First-principles data

Q: What does PBEsol give for a (100) film of FeGe2 (about 9 Å thick, with Sn for the outermost Ge)?
A: The N(E) within ~0.2 eV of E_F is 0.769 states/eV per atom, the DOS spin polarization near E_F is -24.75 % and the largest on-site spin moment is 1.420 μB.